compound, symmetry, functional, result
magnesium lead zinc telluride (MgPbZn2Te4), #115, PBE+D3(BJ), volume 33.6 Å³/atom
Co-Au-Sn compound CoAuSn8, #21, r2SCAN, density of states within about 0.2 eV of the Fermi level 0.357 states/eV per atom
Sr-Mg-Hf compound SrMg4Hf, #187, PBE, density of states within about 0.4 eV of the Fermi level 0.969 states/eV per atom
ordered Mg0.5Zn0.5S0.625Se0.375, #160, mBJ, hole mass (harmonic mean over directions) 0.606 m_e